Computed values

r2SCAN meta-GGA predicts that BaLaMgTaO₆ (P2₁, #4) has a theoretical density of 7.30 g/cm3, an energy relative to the most stable decomposition products of 1 meV atom⁻¹ and a cohesive energy of 6.66 eV/atom. optB86b-vdW predicts that BaPt3Zn2 (P6/mmm) has a theoretical density of 12.57 g/cm3, an energy relative to the most stable decomposition products of -66 meV atom⁻¹ and a DOS at the Fermi level of 0.32 per eV per atom. r2SCAN meta-GGA gives SrSn₃ (R3̄m, #166) a theoretical density of 6.20 g/cm3, an energy relative to the most stable decomposition products of 63 meV atom⁻¹, a cohesive energy of 3.28 eV/atom and a DOS at the Fermi level of 0.41 per eV per atom. r2SCAN meta-GGA gives SrTaNbO4 (Pmc21) a theoretical density of 7.52 g/cm3, an energy relative to the most stable decomposition products of 77 meV atom⁻¹ and a cohesive energy of 6.77 eV/atom. r2SCAN meta-GGA gives Tm6IrPt6Au (R-3) a theoretical density of 15.61 g/cm3 and a DOS at the Fermi level of 0.324 per eV per atom. r2SCAN meta-GGA predicts that U₂Re₂C₃ (C2/m, #12) (ISPIN = 1) has a theoretical density of 16.05 g/cm3, a cohesive energy of 7.21 eV/atom and a DOS at the Fermi level of 0.731 per eV per atom. DFT (PBEsol) predicts that BiSF (P4/nmm, #129) has a theoretical density of 8.18 g/cm3 and an energy relative to the most stable decomposition products of 9 meV atom⁻¹. r²SCAN+rVV10 gives Y₅C₁₈P₄ (P321, #150) a theoretical density of 3.59 g/cm3, an energy relative to the most stable decomposition products of 35 meV atom⁻¹, a cohesive energy of 7.05 eV/atom and a DOS at the Fermi level of 0.13 per eV per atom. r2SCAN meta-GGA predicts that PdIr₃O₈ (Cmmm, #65) has a theoretical density of 10.49 g/cm3, an energy relative to the most stable decomposition products of 6 meV atom⁻¹, a cohesive energy of 4.84 eV/atom and a DOS at the Fermi level of 0.41 per eV per atom. r2SCAN meta-GGA gives Ta2Se (C2/m) a theoretical density of 12.65 g/cm3, an energy relative to the most stable decomposition products of 163 meV atom⁻¹, a cohesive energy of 6.51 eV/atom and a DOS at the Fermi level of 0.49 per eV per atom. r²SCAN+rVV10 gives BaTeF₆ (P2₁, #4) a theoretical density of 5.26 g/cm3 and a cohesive energy of 4.31 eV/atom. r2SCAN meta-GGA gives Li₂Mg₂SiTe (R3̄m, #166) a theoretical density of 2.74 g/cm3, an energy relative to the most stable decomposition products of 63 meV atom⁻¹ and a cohesive energy of 2.89 eV/atom. r2SCAN meta-GGA predicts that ZrBeB (P6₃/mmc, #194) has a theoretical density of 5.24 g/cm3, an energy relative to the most stable decomposition products of 20 meV atom⁻¹, a cohesive energy of 5.86 eV/atom and a DOS at the Fermi level of 0.36 per eV per atom. r2SCAN meta-GGA predicts that W₂₃Si₄₄Bi₈As₂ (C2/m, #12) has a theoretical density of 9.81 g/cm3, an energy relative to the most stable decomposition products of 39 meV atom⁻¹, a cohesive energy of 5.59 eV/atom and a DOS at the Fermi level of 0.10 per eV per atom. r2SCAN meta-GGA gives InGaHf₂N₂Cl₂ (P3̄, #147) a theoretical density of 6.77 g/cm3, an energy relative to the most stable decomposition products of 50 meV atom⁻¹, a cohesive energy of 5.31 eV/atom and a DOS at the Fermi level of 0.15 per eV per atom. r²SCAN+rVV10 gives Te₃S (P3₁21, #152) a theoretical density of 5.48 g/cm3, an energy relative to the most stable decomposition products of 24 meV atom⁻¹ and a cohesive energy of 2.62 eV/atom. r2SCAN meta-GGA predicts that Ca₃NdO₄ (R3̄m, #166) has a theoretical density of 4.77 g/cm3, an energy relative to the most stable decomposition products of 40 meV atom⁻¹ and a DOS at the Fermi level of 0.12 per eV per atom. r2SCAN meta-GGA gives MoTc₂Si (P4₂/mmc, #131) a theoretical density of 9.48 g/cm3, an energy relative to the most stable decomposition products of 109 meV atom⁻¹, a cohesive energy of 5.92 eV/atom and a DOS at the Fermi level of 0.82 per eV per atom. r2SCAN meta-GGA predicts that La₄RhH₁₂ (Im3̄m, #229) has a theoretical density of 5.57 g/cm3, a cohesive energy of 3.41 eV/atom and a DOS at the Fermi level of 0.205 per eV per atom. r2SCAN meta-GGA predicts that Tl5AlO4 (P21/c) has a theoretical density of 8.41 g/cm3, an energy relative to the most stable decomposition products of 36 meV atom⁻¹ and a cohesive energy of 3.83 eV/atom. r²SCAN+rVV10 gives Na₄Ba₃SrTi₄Ta₄O₂₄ (R3m, #160) a theoretical density of 6.36 g/cm3, an energy relative to the most stable decomposition products of 27 meV atom⁻¹ and a cohesive energy of 6.55 eV/atom. DFT-LDA predicts that OsCu₅AgBe₃ (P4mm, #99) has a theoretical density of 9.96 g/cm3, an energy relative to the most stable decomposition products of 88 meV atom⁻¹ and a DOS at the Fermi level of 0.31 per eV per atom. r2SCAN meta-GGA predicts that TiCrRe₂ (Fm3̄m, #225) has a theoretical density of 14.07 g/cm3, an energy relative to the most stable decomposition products of 132 meV atom⁻¹, a cohesive energy of 5.99 eV/atom and a DOS at the Fermi level of 0.47 per eV per atom. r²SCAN+rVV10 predicts that ordered MgTe₀.₅S₀.₅ (P6₃/mmc, #194) has a theoretical density of 4.00 g/cm3, an energy relative to the most stable decomposition products of 103 meV atom⁻¹ and a cohesive energy of 3.56 eV/atom. r2SCAN meta-GGA predicts that Ni₁₂O₁₃ (R3̄, #148) has a theoretical density of 6.61 g/cm3, an energy relative to the most stable decomposition products of 44 meV atom⁻¹, a cohesive energy of 4.83 eV/atom and a DOS at the Fermi level of 0.62 per eV per atom. r2SCAN meta-GGA predicts that RaSiI (I4̄, #82) has a theoretical density of 4.63 g/cm3, an energy relative to the most stable decomposition products of 61 meV atom⁻¹ and a cohesive energy of 3.62 eV/atom. rev-vdW-DF2 predicts that CuZnSeBr (R3m, #160) has a theoretical density of 5.16 g/cm3 and an energy relative to the most stable decomposition products of 65 meV atom⁻¹. r2SCAN meta-GGA gives BeSiAs₂ (Pmc2₁, #26) a theoretical density of 4.10 g/cm3, an energy relative to the most stable decomposition products of 16 meV atom⁻¹ and a cohesive energy of 3.82 eV/atom. r²SCAN+rVV10 predicts that Au₃Sn₂Si₃P₆ (I4̄3m, #217) has a theoretical density of 6.68 g/cm3, an energy relative to the most stable decomposition products of -5 meV atom⁻¹ and a cohesive energy of 4.04 eV/atom. DFT-LDA predicts that MgCoB₄ (Cmmm, #65) has a theoretical density of 4.32 g/cm3, an energy relative to the most stable decomposition products of 18 meV atom⁻¹ and a DOS at the Fermi level of 0.15 per eV per atom. r2SCAN meta-GGA predicts that BiCdIn₂O₆ (R3, #146) has a theoretical density of 7.87 g/cm3, an energy relative to the most stable decomposition products of 66 meV atom⁻¹, a cohesive energy of 3.95 eV/atom and a DOS at the Fermi level of 0.25 per eV per atom. r2SCAN meta-GGA predicts that LiAuTl (P63/mmc) has a theoretical density of 11.11 g/cm3, an energy relative to the most stable decomposition products of 56 meV atom⁻¹, a cohesive energy of 2.66 eV/atom and a DOS at the Fermi level of 0.30 per eV per atom.